DFT results

| Compound | Space group | System | Method | Remark | Formation energy relative to that of C's most stable site [eV] |
|---|---|---|---|---|---|
| Ru (ruthenium) | P63/mmc | vacancy-C pair (V_Ru–C_i) | r²SCAN | not checked against measurements | 1.83 |